Calculations on Sb substituting for Zn (Sb$_{Zn}$) in ZnTe (zinc telluride) with DFT-HSE06 yield a nearest-neighbour distance d$_{NN}$ of Sb (neighbour: Zn), charge -1 of 2.61 Å, a displacement of Sb from the lattice site in charge state -1 of 1.02 Å, a nearest-neighbour distance d$_{NN}$ of Sb (neighbour: Zn), charge -2 of 2.61 Å and a displacement of Sb from the lattice site in charge state -2 of 1.50 Å.